First-principles data

With ωB97X-D3(BJ), we obtain for the formation of Ti(CH3CH(CH3)O)3(SiH3) and CH3CH(CH3)OH from Ti(CH3CH(CH3)O)4 and SiH4 in the gas phase a r(Ti–O) of the reacting bond in the first reactant of 1.80 angstrom, a Mayer bond order of the reacting Ti-O bond in the first reactant of 0.97, a Hirshfeld charge q_Ti in reactant 1 of 0.60 e, a R_H–Si (reacting bond in reactant 2) of 1.48 angstrom and a Mayer bond order of the reacting H-Si bond in the second reactant of 0.96. With ωB97X-D3(BJ), we obtain for the reactant complex of the gas-phase protolysis Ti(CH3CH(CH3)O)4 + HCOOH → Ti(CH3CH(CH3)O)3(HCOO) + CH3CH(CH3)OH (singlet) a titanium–oxygen distance for the bond that the reaction cleaves of 1.92 angstrom, a MBO(Ti–O) for the bond broken during the reaction of 0.63, a hydrogen–oxygen distance for the bond that the reaction cleaves of 1.06 angstrom, a MBO(H–O) for the bond broken during the reaction of 0.77, a separation of the titanium and oxygen atoms between which the reaction forms a bond of 2.29 angstrom and a MBO of the Ti–O bond that forms in the reaction of 0.30.